According to HSE06, As substituting for Si in LaCu2GeSi in I4mm (1 in 5) has a density of states within about 0.4 eV of the Fermi level of 0.190 states/eV per atom. At the HSEsol level, a Ca atom occupying a Bi lattice site in anti-ThCr2Si2-type La₂BiO₂ (1/5 substitution) shows a density of states within about 0.4 eV of the Fermi level of 0.034 states/eV per atom. According to r2SCAN, RhPtNi₂Ge₂ in #99 has a density of states within about 0.4 eV of the Fermi level of 0.480 states/eV per atom. At the HSE06 level, Lu substituting for La in LaGa2Al2 in I4/mmm (1 in 9) shows a density of states within about 0.4 eV of the Fermi level of 0.384 states/eV per atom.